Calculated properties

compound, symmetry, method, result, experiment
Rh4Cu, R-3m, r2SCAN meta-GGA, V/N 13.4 Å3/atom, -
Sc5AsS4, Immm, r2SCAN meta-GGA, root-mean-square Fermi speed ⟨v_F²⟩^(1/2) 6.47 10⁵ m/s; plasma frequency ω_p along a 5.09 eV; unscreened plasma frequency along b 5.90 eV; ω_p (E ∥ c) 4.89 eV, -
La2Sn2O7, "Fd-3m, #227", r2SCAN meta-GGA, electronic contribution to the dielectric constant from r2SCAN 4.19, -
AgCd2AlTe4(102) slab, "I-4, #82", r2SCAN meta-GGA, surface energy 0.30 J/m², -
tetradymite-type Sb2Te2Se, -, r2SCAN+D4, total magnetic moment per atom 0.00 μB/atom, -
Ag2HgSiTe2Se2, "C2, #5", HSEsol, formation energy per atom -0.26 eV/atom, -
RhSbSe, "P213, #198", r2SCAN meta-GGA, calculated density 8.36 g/cm³; energy above the convex hull of competing phases -126 meV/atom; E_coh 4.14 eV/atom, "density = 8.56 g/cm³ (pyrite type, 298 K, ordered, X-ray density)"
Sr3Al2P4, C2/c, phonons at Γ and the response to a field (r2SCAN+rVV10), static dielectric constant used in AMSET 14.6; effective polar-mode energy E_po 32 meV, -